Calculated properties

orthorhombic Mg2Cd3S5 (Imm2), metal: Mg; r2SCAN+rVV10; onset voltage of reduction relative to magnesium 0.91 V; Q_red (first step, Mg uptake) 294 mAh/g; oxidation potential vs. Mg metal 1.69 V; Mg capacity of the first oxidation step 98 mAh/g